ωB97M-V//ωB97X-D3(BJ) run on gas-phase conversion of TiCl₄ to Ti(SiCl₃)Cl₃ via silylation by Si₂Cl₆ with release of SiCl₄ (remark: not checked against measurements) finished: enthalpy barrier at 298 K with respect to the free reactants on the singlet potential energy surface = 218.1 kJ mol⁻¹
r²SCAN run on HfZrO4 in Pc, Mg on Hf's site, polar orthorhombic phase, Hf and Zr in alternate (001) planes, charge -2, atom: Zr with 7 O at 1.98 to 2.28 Å, 3.6 Å from the defect finished: QTAIM atomic charge of Zr in the ground state = 2.65 e, change in Zr Bader charge relative to the perfect crystal = -0.02 e
ωB97M-V//r2SCAN+rVV10 run on OH- and NH-terminated β-Si₃N₄(0001) (6.0 OH/nm², 6.0 NH/nm²), reaction O-H* + Ru(PhEt)(Et-chd) → O-Ru(PhEt)(Et-chd·H)* (Ru(PhEt)(Et-chd) = (1-ethyl-1,4-cyclohexadiene)(ethylbenzene)ruthenium), 1.50 nm² cell (remark: not checked against measurements; the slab has a lower form) finished: ΔE, separated reactants → adsorbed products = -0.48 eV
scalar-relativistic MP2 run on neutral Kr atom interacting with a neutral Ag atom in vacuum, lowest electronic state found, relative to the separate atoms (remark: not checked against measurements; less sure, as one determinant describes the pair poorly) finished: interatomic potential at 0.6 Å = 1392.1 eV
B2GP-PLYP-D3(BJ)//ωB97X-D3(BJ) run on gas-phase dissociative electron attachment e⁻ + BCl(NMe2) → BCl + NMe2⁻ (remark: not checked against measurements) finished: thermochemical threshold Eth(0 K) = 3.33 eV
r2SCAN+rVV10 run on atomic H adsorbed on TiN(111), with a full layer of F in the places of the next N, coverage 1.08 per nm² (remark: an idealized termination; a bond of the surface opens) finished: surface distortion energy = 1.09 eV, E_int between the deformed adsorbate and surface = -2.55 eV, nonlocal dispersion contribution to the adsorption energy = -0.05 eV, adsorption-induced change in zero-point energy = 0.23 eV, highest harmonic wavenumber of the adsorbate = 1603 cm⁻¹
transition-state theory on optB88-vdW//r2SCAN+rVV10 run on hydroxylated m-ZrO₂(1̄11) slab carrying 4.5 bridging OH per nm², bis(ethylcyclopentadienyl)ruthenium adsorbed on a full inhibitor layer of trimethoxy(propyl)silane (bound by Si(nPr)(OMe)3 + H* → SiC5H13O2* + CH4O; 2.3 per nm²), 1.33 nm² cell (remark: not checked against measurements; with estimated vibrations) finished: activation energy of non-dissociative desorption at 250 °C (Arrhenius) = 0.70 eV, base-10 logarithm of the rate constant for desorption of the intact molecule in s⁻¹ at 150 °C = 9.8, base-10 logarithm of the rate constant for desorption of the intact molecule in s⁻¹ at 250 °C = 11.5, base-10 logarithm of the rate constant for desorption of the intact molecule in s⁻¹ at 350 °C = 12.5
LAK on r2SCAN geometries run on a-In–Ga–Zn–O with cation ratio In:Ga:Zn = 2:1:2, Zn atom (bonded to 5 O; to 6 O without the defect; 2.84 Å from the defect) at an O vacancy holding two H (charge +2; as one H on metal and a hydroxyl; the missing O was bonded to 2 In and 2 Zn; nearest metals In at 2.2 Å, In at 2.6 Å, Zn at 2.7 Å, Zn at 3.0 Å and In at 3.8 Å) (remark: such values missed their lab check; a learned potential made the glass; the structure isn't a minimum in HSE06) finished: electric quadrupole interaction constant C_Q(⁶⁷Zn) = -30.7 MHz
r2SCAN+rVV10 run on CH3 adsorbed on bare Si(100), with buckled dimers (p(2×2)), coverage 0.85 per nm², intact finished: surface distortion energy = 0.50 eV, E(adsorbate in adsorbed geometry) − E(relaxed free adsorbate) = 0.35 eV, E_int between the deformed adsorbate and surface = -3.96 eV, nonlocal dispersion contribution to the adsorption energy = -0.10 eV, adsorption-induced change in zero-point energy = 0.17 eV, highest harmonic wavenumber of the adsorbate = 3112 cm⁻¹
ωB97M-V/SMD//B3LYP-D4 with no outer waters run on [Ga(NH₃)₄(H₂O)₂]^3+ + NH₃ <=> [Ga(NH₃)₅(H₂O)]^3+ + H₂O (aqueous) (remark: this method missed its lab check; the method's mean absolute error on like measurements is 8.1 log units) finished: base-10 logarithm of the binding constant K at 25 °C = 5.1, ΔrG° at 25 °C = -29.2 kJ mol⁻¹
transition-state theory on r2SCAN+rVV10 run on bare Mo(110), reaction HfCl4 → HfCl3* + Cl* at a full inhibitor layer of aniline (bound by aniline → C6H6N* + ½ H2; 2.6 per nm²), 1.54 nm² cell, gas at 10 Pa (remark: not checked against measurements; an unconfirmed saddle; the inhibitors move aside, over an unknown barrier; with estimated vibrations) finished: Arrhenius activation energy for reaction from the adsorbed state (250 °C) = 1.13 eV, log10 of the pre-exponential factor for the reaction from the adsorbed state in s⁻¹ at 250 °C = 13.1, log10[k(250 °C)/s⁻¹] for the adsorbed precursor state reacting = 2.2, log10(k_rev/s⁻¹) at 250 °C = 4.4, log10 of the gross forward rate per site in s⁻¹ at 250 °C, not corrected for the reverse reaction = -5.0
B2GP-PLYP-D3(BJ)//ωB97X-D3(BJ) run on gas-phase dissociative electron attachment e⁻ + ZrEt4 → ZrEt3 + C2H5⁻ (remark: not checked against measurements) finished: thermochemical threshold Eth(0 K) = 3.32 eV